First-principles data

Q: What does PBEsol ΔSCF on r²SCAN geometries give for zirconium-site scandium neighboring an oxygen vacancy defect in monoclinic zirconium oxide (charge -1, on the O site with 4 Zr at 2.15 to 2.27 Å, atom: Zr with 6 O at 2.07 to 2.23 Å, 2.2 Å from the defect) (remark: such values missed their lab check, which had only other elements)?
A: The core-level Zr 3d binding-energy shift (relative to the perfect crystal) is -1.06 eV.

Q: What does r²SCAN molecular dynamics give for the recoil ejection of HfF from the surface of amorphous HfO2 with 6.7 OH per nm², then modified (OH replaced by F: 6.7 per nm²) (kick along the outward normal to the group HfF as a whole with ligands that it shared with its neighbours, which has 4 Hf-O, 2 Hf-F and 1 F-Hf bonds to the surface and whose Hf lies 3.49 Å below the highest atom, 1.19 nm² cell at 0 K, one trajectory after a recoil of 25.7 eV, the departing fragment being the kicked atoms with any ligands that hung on them, less any that have broken away) (remark: a learned potential made the glass)?
A: The kinetic energy of the departing fragment along the normal (at 10.27 fs) is 23.55 eV, the kinetic energy of the departing fragment along the normal (at 21.75 fs) is 19.22 eV, the kinetic energy of the departing fragment along the normal (at 34.23 fs) is 15.13 eV, the kinetic energy of the departing fragment along the normal (at 47.89 fs) is 12.62 eV, the kinetic energy of the departing fragment along the normal (at 61.44 fs) is 11.08 eV and the kinetic energy of the departing fragment along the normal (at 78.47 fs) is 7.54 eV.

Task: estimate the transition-state theory on RPBE//r²SCAN+rVV10 result for the reaction H2O(g) → OH* + H* (dissociative adsorption; OH goes to the In atom and H to the N atom) at two bonded surface atoms (bare In and bare N) on clean (11-20)-oriented InN surface (periodic surface cell, 1.40 nm²) (remark: r2SCAN+rVV10 missed its lab check on barriers; a higher saddle may lie on the way).
Answer: log10 of the rate of crossing the barrier in s⁻¹ (from the gas at 1 Torr, per free site, 550 °C) 2.5, log10 of the rate of crossing the barrier in s⁻¹ (from the gas at 1 Torr, per free site, 700 °C) 2.6, log10 of the rate constant of crossing the barrier in s⁻¹ (from the adsorbed state, 400 °C) 7.8, log10 of the rate constant of crossing the barrier in s⁻¹ (from the adsorbed state, 550 °C) 8.9 and log10 of the rate constant of crossing the barrier in s⁻¹ (from the adsorbed state, 700 °C) 9.6

Q: What does r²SCAN + one-dimensional multiphonon theory with HSE06 coupling give for a substitutional indium impurity neighboring a substitutional indium impurity in germanium (net magnetization 0 μB (q = 0), 1 μB (q = -1)) (remark: the pair isn't bound at some charges; other routes probably dominate; such values missed their lab check badly, and real capture can be far faster)?
A: The direct multiphonon capture cross-section at 300 K (electron capture at charge 0) is 1.1e-16 cm².

Q: What does binary-encounter-Bethe (BEB) theory on G0W0 levels//ωB97X-D3(BJ) give for gaseous GeCl(NH2) (name: amidochlorogermanium) (remark: not checked against measurements)?
A: The electron-impact ionization rate coefficient (Maxwellian electrons, kT = 2 eV) is 3.2e-16 m³/s, the electron-impact ionization rate coefficient (Maxwellian electrons, kT = 3 eV) is 2.6e-15 m³/s, the electron-impact ionization rate coefficient (Maxwellian electrons, kT = 5 eV) is 1.6e-14 m³/s and the electron-impact ionization rate coefficient (Maxwellian electrons, kT = 10 eV) is 7.8e-14 m³/s.

Task: estimate the r²SCAN+rVV10//rev-vdW-DF2 result for CH2CH2OH on C2H5-precovered Ru(0001) (4.9 C2H5/nm²) (cell cross-section 1.02 nm^2) (remark: the same calculation in rev-vdW-DF2 missed its lab check on clean surfaces; the layer has a lower arrangement that the search missed; the search may have missed a lower arrangement of the layer).
Answer: formation energy (against CH4(g), H2O(g) and H2(g)) 1.72 eV and change in adsorption energy from the clean surface (positive if weaker) 0.55 eV

Task: estimate the r²SCAN+rVV10 result for the reaction H(g) + CH3* → CH4(g) (abstraction by a radical) at a surface C atom at a step's edge on otherwise H-covered 4H-SiC(0001) with bilayer steps (a neighbouring C bears H, 2.62 nm² cell).
Answer: H-C distance at the transition state (a bond that the reaction forms) 1.52 Å, C-C distance at the transition state (a bond that the reaction breaks) 1.90 Å and lower bound on the transition state's imaginary frequency 1227 cm-1

Q: What does DD-r²SCAN give for a substitutional selenium impurity neighboring a substitutional tellurium impurity in elemental silicon (energetically preferred configuration in each charge state)?
A: The relaxation volume (charge +1, Fermi level at the valence band top) is 17.7 Å³, the relaxation volume (charge +1, Fermi level at the conduction band bottom) is 14.9 Å³, the slope of the formation energy with tensile biaxial strain in the (001) plane (charge +1, Fermi level at the valence band top) is -138 meV/%, the slope of the formation energy with tensile strain under uniaxial stress along [110] (charge +1, Fermi level at the valence band top, minimum over orientations) is -91 meV/% and the slope of the formation energy with tensile strain under uniaxial stress along [110] (charge +1, Fermi level at the valence band top, maximum over orientations) is -38 meV/%.

Task: estimate the LAK on r²SCAN geometries result for an In atom (neighbours O at 2.04, 2.14, 2.28, 2.41 and 2.58 Å; H at 1.78 Å; nearest metal In at 3.14 Å; 1.78 Å from the defect) at an O vacancy with one H 3.6 Å away (charge -1; as H on metal; the missing O was bonded to 2 In and 1 Zn; the metals nearest to the vacant site are Zn at 1.4 Å, Ga at 1.5 Å, In at 2.4 Å, Zn at 2.9 Å and Zn at 3.5 Å) in InGaZnO4 quenched into the amorphous state at 3 K ps⁻¹ (remark: such values missed their lab check, which had only other elements; a learned potential made the glass; metals trap two of the electrons, and in HSE06 such forms are almost never as stable as charge +1).
Answer: quadrupole coupling C_Q of ¹¹⁵In -325 MHz and field-gradient asymmetry η 0.81

Task: estimate the collision-limit rate theory on PBE0-D3(BJ)//ωB97X-D3(BJ) result for the gas-phase reaction Hf(CH3O)3Cp + cyclo[NHSiH2NHSiH2] → Hf(NHSiH2NHSiH2OCH3)(CH3O)2Cp (second reactant: a molecular model of a silazane ring of two Si; surface modeled: silicon nitride) (remark: not checked against measurements; no saddle was found, and the real rate may be far lower; the new group bends back onto the metal, which a surface may not allow; a structure keeps a stray imaginary mode; a second search found a slower path, over a saddle).
Answer: log10 of an upper bound on the rate constant in cm³ molecule⁻¹ s⁻¹ (100 °C, high-pressure limit) -9.6, log10 of an upper bound on the rate constant in cm³ molecule⁻¹ s⁻¹ (200 °C, high-pressure limit) -9.5, log10 of an upper bound on the rate constant in cm³ molecule⁻¹ s⁻¹ (300 °C, high-pressure limit) -9.5 and log10 of an upper bound on the rate constant in cm³ molecule⁻¹ s⁻¹ (400 °C, high-pressure limit) -9.6

Q: What does rev-vdW-DF2//r²SCAN+rVV10 give for the reaction GaCl(g) → GaCl* (adsorption of a growth species) on clean AlAs(001) c(4×4)β (slab area 1.28 nm² per cell) (remark: not checked against measurements; a bond of the slab itself opens)?
A: The adsorption energy (negative if bound) is -0.78 eV.

Q: What does rev-vdW-DF2 give for Al-terminated Al3Ti(110) with subsurface interstitial N (5.7 N/nm² adlayer (4 per cell), weakest-bound atom placed in its most stable position at most 2.15 Å beneath the surface, all others adsorbed)?
A: The height of N above the clean surface's top atoms is -0.82 Å, the distance from N to the nearest Al is 1.88 Å, the distance from N to the nearest Ti is 1.89 Å, the distance from N to the nearest other N of the layer is 2.88 Å and the Bader charge of N is -2.12 e.